When tetragonal TaRuAu (space group I4mm, no. 107) is calculated with r²SCAN, the electric field gradient V_zz at Ta is 7.93 ×10²¹ V/m², the asymmetry parameter of the electric field gradient at Ta is 0.00, the magnitude of e²qQ/h at the Ta site is 608 MHz, the highest nuclear quadrupole resonance frequency of tantalum is 130 MHz, the electric field gradient V_zz at Ru is -17.4 ×10²¹ V/m² and the asymmetry parameter of the electric field gradient at Ru is 0.00. We ran r²SCAN on rhombohedral Ba2CaZn3F12 (space group R-3m, no. 166) and found that its calculated minimum vertical gap between the valence and conduction bands is 5.10 eV.